First-principles data

We ran scalar-relativistic MP2 on an isolated pair of neutral Cu and Os atoms (lowest electronic state found, classical scattering by the repulsive part of the potential, by centre-of-mass energy) (remark: not checked against measurements; less sure, as one determinant describes the pair poorly) and found that its momentum-transfer cross section (at 100 eV) is 4.22 Å².

We ran scalar-relativistic Hartree-Fock on a pair of neutral P and Sr atoms in vacuum (CM-frame energies, classical scattering off the repulsive wall of the lowest electronic state found) (remark: not checked against measurements) and found that its momentum-transfer cross section (at 100 eV) is 4.11 Å², its momentum-transfer cross section (at 300 eV) is 2.37 Å², its momentum-transfer cross section (at 1000 eV) is 1.11 Å² and its momentum-transfer cross section (at 3000 eV) is 0.523 Å².